{"formula": "diffusion of the interstitial O in bulk C54 TiSi2", "xc": "r²SCAN", "remark": "this method missed its lab check", "migration energy [eV]": 0.46}
{"formula": "orthorhombic (Pca2_1) ZrO2(111) ferroelectric capacitor with Ru(0001) electrodes at zero bias", "case": "6 cation planes thick, hcp Ru strained to fit the film, abrupt single-domain model, polarization counted from cubic fluorite, with 1 O added for each outermost cation at its top interface", "xc": "RPBE on r2SCAN+rVV10 geometries", "remark": "not checked against measurements", "shift in the average of the top and bottom electron barriers on switching the polarization from down to up [eV]": -0.27, "energy difference between polarization states (up minus down) [J m⁻²]": -0.35}
{"formula": "MgCl2(10-14)", "case": "reaction Mg* + SMe2(g) → Mg(SMe2)* at a top Mg atom (originally bonded to 5 Cl), 1.56 nm² slab cell", "xc": "r2SCAN+rVV10", "remark": "not checked against measurements", "reaction energy of ligand uptake [eV]": -0.92}
{"formula": "hexagonal GaN", "case": "(Be_Ga–Be_i) defect complex, charge +1, Cs symmetry, local vibrational mode: the 3rd highest of 10", "xc": "RPBE at r2SCAN's lattice", "remark": "may lie within the host's longitudinal optical band", "ω_harm [1/cm]": 759}
{"formula": "beta-Ga2O3", "case": "(Ca_Ga–Ti_Ga) defect complex, charge +1, spin 1/2, on the Ga site with 6 O at a mean 2.00 Å and the Ga site with 6 O at a mean 2.00 Å, about C1 symmetry, nucleus: Ti with 6 O at 1.81 to 2.11 Å, part of the defect, 5.12 Å from the atom with the most spin", "xc": "r2SCAN on HSE06 geometries", "atomic spin population (Voronoi partitioning) [electrons]": 0.000}
{"formula": "nucleophilic cleavage by F⁻ of the Si–N bond in the SiF3-N(SiH3)2 cluster model of Si3N4 in aqueous media", "case": "no additional explicit waters, 1 M etchant, associative pathway", "xc": "ωB97M-V/SMD//B3LYP-D4", "remark": "this method missed its lab check; with so few waters the separated reactants lie too high, so the etchant seems too reactive", "ΔG(separated reactants → reactant complex) at 25 °C [kJ mol⁻¹]": 18.5, "relative Gibbs energy of TS1 (Si-F formation, 25 °C, separated reactants taken as zero) [kJ mol⁻¹]": 22.1, "G(adduct intermediate) − G(separated reactants) at 25 °C [kJ mol⁻¹]": -116.8, "Gibbs free energy of the product complex relative to the separated reactants at 25 °C [kJ mol⁻¹]": 48.4}
{"formula": "hydroxylated hexagonal La2O3(0001), with 10.0 OH per nm²", "case": "Mo atom (bonded to 6 F, and to O of the surface) of intact adsorbed MoF6, coverage 0.83 per nm²", "xc": "r2SCAN ΔSCF on r2SCAN+rVV10 geometries", "remark": "not checked against measurements; one of several forms of this termination; the surface is metastable, as it has a lower form; a bond of the surface opens; less sure for a transition metal in a compound", "Mo 3d5/2 initial-state shift vs. Mo bound to 6 F in MoF6(g) [eV]": -3.37}
{"formula": "aqueous equilibrium [Ge(OH)5]⁻ + C3H6O3 ⇌ [Ge(C3H4O3)(OH)3]⁻ + 2 H2O", "case": "ligand, in any protonation state: L-lactate", "xc": "LC-ωPBE-D3(BJ)/SMD//B3LYP-D4 with no outer waters", "remark": "not checked against measurements, and ωB97M-V/SMD's mean absolute error on binding constants is 9.3 log units", "logarithm of the equilibrium constant (log_10 K) at 25 °C": 12.3}
{"formula": "step Si2H6* → SiH3SiH2* + H* on hfac-precovered Rh(111) (1.3 hfac/nm²)", "case": "1.57 nm² cell, hfac: hexafluoroacetylacetonate", "xc": "optB88-vdW//rev-vdW-DF2", "remark": "the same calculation in rev-vdW-DF2 missed its lab check on clean surfaces' barriers; it may split as it lands; no saddle was found on the path; further bonds break past the saddle", "maximum energy along the proposed reaction path, relative to the adsorbed reactant [eV]": 0.02}
{"formula": "amorphous In-Ga oxide (In:Ga = 3:1)", "case": "O atom (bonded to 1 In and 2 Ga; to 2 In and 1 Ga without the defect; 2.46 Å from the defect) at an O vacancy with one H 3.7 Å away (charge -1; as H on metal; the missing O was bonded to 2 In and 1 Ga; the metals nearest to the vacant site are In at 2.0 Å, In at 2.0 Å, In at 3.4 Å, In at 3.4 Å and In at 3.5 Å)", "xc": "HSE06 on r2SCAN geometries", "remark": "such values missed their lab check; a learned potential made the glass; metals trap two of the electrons, and in HSE06 such forms are almost never as stable as charge +1", "C_Q(¹⁷O) [MHz]": 5.81}
{"formula": "orthorhombic ZrSi2", "sg": "Cmcm, orthorhombic", "case": "C diffusing interstitially, CH4/H2 atmosphere with 1 bar of each gas, along the fastest direction [001], extrapolated from the dilute regime assuming no compound forms", "xc": "RPBE + harmonic transition-state theory on rescaled r2SCAN geometries and vibrations", "remark": "not checked against measurements; the barrier within one plane is at rougher settings; one hop wasn't confirmed by a DFT saddle, so a barrier may be higher", "log₁₀ of the permeability Φ (atoms m⁻¹ s⁻¹) at 100 °C": -36.3, "log₁₀ of the permeability Φ (atoms m⁻¹ s⁻¹) at 400 °C": -7.8, "log₁₀ of the permeability Φ (atoms m⁻¹ s⁻¹) at 800 °C": 5.6}
{"formula": "the reaction AlH(CH3)2* + NiCl2* → AlH(CH3)2Cl* + NiCl* on Al-terminated NiAl(100)", "xc": "harmonic transition-state theory on rev-vdW-DF2", "remark": "this method missed its lab check on barriers", "log10 of the forward rate constant in s⁻¹ at 200 °C, per site at unit coverages": 8.8, "log10 of the forward rate constant in s⁻¹ at 300 °C, per site at unit coverages": 9.4, "log10 of the forward rate constant in s⁻¹ at 400 °C, per site at unit coverages": 9.8}
{"formula": "gas-phase reaction Mo(CO)5(PH3) → Mo(CO)5 + PH3", "xc": "a collision-limit estimate on CCSD(T)//PBE0-D3(BJ)", "remark": "not checked against measurements", "upper bound on log10(k∞/s⁻¹) at 200 °C": 1.6, "upper bound on log10(k∞/s⁻¹) at 300 °C": 4.4, "upper bound on log10(k∞/s⁻¹) at 400 °C": 6.3}
{"formula": "reaction Ru(PhEt)(chd)* → Ru(cyclo[CH2CHCHCHCHCH])(PhEt)* + H* on Ru(10-15) precovered with 1.2 PhEt per nm²", "case": "1.69 nm² cell, PhEt: ethylbenzene, chd: 1,3-cyclohexadiene", "xc": "harmonic transition-state theory on optB88-vdW//rev-vdW-DF2", "remark": "the same calculation in rev-vdW-DF2 missed its lab check on clean surfaces' barriers; may be too fast, as any rise to the separated fragments isn't counted", "log10(sr) at 300 °C, with sr the reactive sticking coefficient without blocking by the layer": 0.0}
{"formula": "Ruddlesden-Popper Sr4Ti3O10", "case": "(001) film clamped to the lattice of LaNiO3, space group Cmce, the ideal Ruddlesden-Popper cell's axes a ≤ b, single domain at 0 K and fixed strain", "xc": "LDA", "remark": "the same calculation in r2SCAN+rVV10 missed its lab check; the Ruddlesden-Popper cell can't hold tilts that may lower it", "out-of-plane εr between E = −1 and +1 MV/cm": 47.8, "induced polarization along the film normal at E = 1 MV/cm [μC cm⁻²]": 4.15, "stored energy density at an out-of-plane field of 1 MV/cm [J/cm³]": 2.06}
{"formula": "single iridium adatom at an A-type step, with its square microfacet, on Re(0001)", "xc": "RPBE", "remark": "the same calculation in r2SCAN+rVV10 missed its lab check on barriers", "hopping activation energy on the upper side of the step, on the terrace [eV]": 0.636, "diffusion barrier for hopping along the lower step edge [eV]": 1.316, "energy barrier for an adatom at the upper step edge to hop down to the lower terrace [eV]": 0.877, "ESB for a descending hop (descent transition state relative to terrace transition state) [eV]": -0.034, "Ea for step descent by exchange (initial state at the upper step edge) [eV]": 0.818, "excess energy of the exchange-descent transition state over the terrace-diffusion transition state [eV]": -0.093}
{"formula": "an O vacancy holding one H in amorphous Ga-Zn oxide (Ga:Zn = 5:1)", "case": "mean over sites", "xc": "HSE06", "remark": "a learned potential made the glass; not checked against measurements; the RPA puts such levels lower in energy; at some sites another trap is over 1 eV lower", "transition level ε(-1/+1) measured down from the CBM [eV]": -0.07, "E_CBM − ε(+1/-1), with any energy-lowering hop made in each charge state [eV]": -0.16}
{"formula": "a-InGaZnO (In:Ga:Zn = 4:1:1)", "case": "O atom (bonded to 3 In and 1 Zn at 1.93 to 2.48 Å), undefected host, quenched structure no. 7", "xc": "LAK on r2SCAN geometries", "remark": "such values missed their lab check; a learned potential made the glass", "C_Q(¹⁷O) [MHz]": 3.13}
{"formula": "tetragonal Al3Ru2", "sg": "I4/mmm, tetragonal", "case": "vacancy-mediated Mg diffusion, replacing ruthenium, with a ruthenium-site vacancy as its partner", "xc": "RPBE on r2SCAN geometries", "remark": "not checked against measurements; an upper bound; activation energies built on it missed their lab check", "in-plane migration barrier, (001) plane [eV]": 2.94, "upper bound on the migration barrier for three-dimensional diffusion [eV]": 5.97, "highest saddle-point energy for solute jumps, relative to the most stable solute–vacancy pair [eV]": 2.05}
{"formula": "4H-SiC", "case": "point defect S_Si, 4H polytype, charge -1, spin 1/2, on the quasi-cubic site of Si, about Cs symmetry, nucleus: S with 3 C at 1.87 to 1.92 Å, part of the defect, 1.91 Å from the atom with the most spin", "xc": "DD-PBE0 on HSE06 geometries", "³³S quadrupolar coupling constant CQ [MHz]": 46.9, "atomic spin population (Voronoi partitioning) [electrons]": 0.142}
{"formula": "α-cristobalite SiO2(101) surface with 4.9 single silanol groups per nm²", "case": "Ta atom (in C8H24N4O3Ta; bonded to 4 N and O, and to O of the surface) of the adsorbed product of the step O-Ta(NMe2)4* + O3 → O-Ta(NMe2)3(NMeCH2-OOOH)* (earlier: Ta(NMe2)5 binds at O-H and loses NMe2 as HNMe2), adsorption density 0.61 nm⁻²", "xc": "PBEsol ΔSCF on r2SCAN+rVV10 geometries", "remark": "its lab check passed, but had no case like this; its calibration, in a metal, may not carry over; the product may have lower forms; less sure for a transition metal in a compound", "Ta 4f7/2 BE (vs. E_vac of the adsorbate-free surface, one-point calibration to experiment) [eV]": 30.08}
{"formula": "In2O3 (amorphous)", "case": "O atom (bonded to 4 In; 2.79 Å from the defect) at an O vacancy holding two H (charge +2; as one H on metal and a hydroxyl; the missing O was bonded to 4 In; nearest metals In at 2.0 Å, In at 2.3 Å, In at 2.4 Å, In at 2.9 Å and In at 4.0 Å)", "xc": "r²SCAN", "remark": "not checked against measurements; a learned potential made the glass; without the cell's charged background, about 0.2 eV higher per unit of positive charge; with the core hole its sign may differ", "O 1s binding energy shift in the initial-state approximation, relative to the O mean in the pristine film [eV]": 0.79, "O 1s binding energy shift in the initial-state approximation, relative to the same atom without the defect [eV]": 0.33}
{"formula": "cubic AlSb", "sg": "F-43m, cubic", "case": "point defect Cu_i, q = +1", "xc": "r²SCAN", "on-site force constant of Cu along the softest direction [eV/Å²]": 0.9, "Cu self-force constant in the principal direction of intermediate stiffness [eV/Å²]": 4.8, "largest eigenvalue of the on-site force-constant matrix of Cu [eV/Å²]": 4.8}
{"formula": "β-Si3N4 (0001) surface with NH2 and NH densities of 6.0 and 6.0 nm⁻², respectively", "case": "reaction N-SiCl3* + NH2 → N-SiCl2(NH2)* + Cl (ligand's substitution by a radical; following N-H* + SiCl4 → N-SiCl3* + HCl; the grafted Si is bonded to one NH of the surface), in-plane supercell area 1.50 nm²", "xc": "transition-state theory on r2SCAN+rVV10", "remark": "not checked against measurements; the products lie above the transition state", "base-10 logarithm of the rate constant (s⁻¹) at 300 °C, with the start of the path as the reference state": 7.9, "base-10 logarithm of the rate constant (s⁻¹) at 400 °C, with the start of the path as the reference state": 8.4}
{"formula": "clean Ir(111)", "case": "ordered monolayer of the sulfonic acid C12H26O3S (R-SO3H → RSO3* + ½ H2, R = dodecyl), surface density 4.49 molecules per nm², 2 in each cell", "xc": "optB88-vdW on rev-vdW-DF2 geometries", "remark": "this kind of calculation missed its lab check; such changes were mostly too negative; noisy by about 0.05 eV", "change in work function after coating (Δφ) [eV]": -1.93}
{"formula": "hexagonal BN", "case": "point defect N_B, using measured cell parameters, net charge +2", "xc": "r²SCAN", "q_Bader(N) for one atom 0.0 Å from the defect center [e]": 0.08, "average Bader charge of 3 N atoms 1.3 Å from the defect center [e]": -1.10, "average Bader charge of 6 B atoms 2.5 Å from the defect center [e]": 2.22, "average Bader charge of 3 N atoms 2.9 Å from the defect center [e]": -2.19, "average Bader charge of 2 N atoms 3.3 Å from the defect center [e]": -2.22, "q_Bader(B) for one atom 3.6 Å from the defect center [e]": 2.22}
{"formula": "aqueous complexation reaction [Ge(OH)6]²⁻ + C2H5NO2 = [Ge(C2H3NO2)(OH)4]²⁻ + 2 H2O", "case": "ligand, in any protonation state: acetohydroxamate", "xc": "DLPNO-CCSD(T)/CBS//B3LYP-D4 plus ωB97M-V/SMD solvation with no outer waters", "remark": "not checked against measurements, and ωB97M-V/SMD's mean absolute error on binding constants is 9.3 log units", "logarithm of the equilibrium constant (log_10 K) at 25 °C": 12.8}
{"formula": "1L MoS2 covered by amorphous SiO2", "case": "O atom (bonded to 2 Si at 1.61 Å with an angle of 137°; 5.3 Å from the defect's centre; 6.5 Å into the amorphous SiO2 from the interface) at an O vacancy (charge 0; 1.8 Å into the amorphous SiO2 from the interface) in a stack", "xc": "r2SCAN ΔSCF on HSE06+D3(BJ) geometries", "remark": "atoms' shifts narrowly missed their lab check; one small model of the interface", "O 1s CLS vs. the same atom with the defect absent [eV]": -0.09}
{"formula": "SiO2 on (001) silicon under 1.5% in-plane biaxial compression", "case": "Si dangling bond (backed by three Si) (charge -1; 0.5 Å into the Si from the interface; nearest its centre are Si at 0.0 Å, Si at 2.4 Å and Si at 2.4 Å) in a stack", "xc": "PBEsol on HSE06 geometries", "remark": "atoms' shifts narrowly missed their lab check; one small model of the interface", "defect-induced initial-state ΔEB(Si 2p) for one atom at a distance of 0.0 Å from the defect center [eV]": -1.00, "mean initial-state Si 2p core-level shift (CLS) in binding energy due to the defect for 2 atoms at 2.4 Å from its centre (lower in value of 2 inequivalent sets there) [eV]": -0.51, "defect-induced Si 2p BE shift without final-state effects (one atom 2.4 Å from the defect center, higher signed value of the 2 site types there) [eV]": -0.45, "defect-induced initial-state ΔEB(O 1s) for one atom at a distance of 3.1 Å from the defect center [eV]": -0.30, "defect-induced initial-state ΔEB(O 1s) for one atom at a distance of 3.3 Å from the defect center [eV]": -0.48, "defect-induced initial-state ΔEB(O 1s) for one atom at a distance of 3.5 Å from the defect center [eV]": -0.31}
{"formula": "monoclinic ZrO2", "case": "(Ge_Zr–N_O) defect complex, charge 0, spin 1/2, on the O site with 3 Zr at a mean 2.09 Å, about C1 symmetry, nucleus: O with 3 Zr at 2.05 to 2.17 Å, 2.81 Å from the atom with the most spin", "xc": "r2SCAN on HSE06 geometries", "remark": "this charge is never the stable one", "quadrupolar coupling constant χ of oxygen-17 [MHz]": 0.65, "atomic spin population (Voronoi partitioning) [electrons]": 0.035}
{"formula": "hexagonal MoP", "sg": "P-6m2, hexagonal", "case": "free-standing (0001) slab, 3.02 nm thick,, conduction along [1-100] at 300 K, ordered array of 5.5 nitrogen adatoms per nm² on the upper face of 19 atomic layers ending in molybdenum on both sides", "xc": "PBEsol + non-self-consistent spin-orbit coupling on rescaled r2SCAN geometries", "remark": "not checked against measurements", "conductance per unit width in the ballistic limit [G₀/nm]": 20.2, "specific ballistic conductance Gb/A [×10¹⁵ S/m²]": 0.523, "ratio of ballistic conductance per cross-sectional area to that of the bulk": 0.844, "(σ/τ)/(σ/τ)_bulk at equal constant τ": 0.540, "ballistic conductance normalized to the clean-film value in the same crystallographic direction": 0.841}
{"formula": "shorted thin-film capacitor of wurtzite-structured Al0.67Sc0.33N(0001) with Ti-terminated TiN(111) as top and bottom electrodes", "case": "8 cation planes thick, ordered alloy with zigzag chains of the rarer cation, rock-salt TiN strained to fit the film, single domain, with Y in place of all the outermost cations at its top interface, polarized away from the top interface", "xc": "TASK on r2SCAN+rVV10 geometries", "remark": "the same calculation in HSE06 missed its lab check; the electrode is strained by up to 5.6%; carriers spilled into the film in r2SCAN+rVV10, so barriers and fields reflect a pinned band edge, not the interface", "n-type SBH (polarization away from the interface) [eV]": -0.73, "Φn (P pointing toward the interface) [eV]": 2.22, "Φp (P pointing away from the interface) [eV]": 4.90, "p-type Schottky barrier with polarisation pointing towards the interface [eV]": 1.95}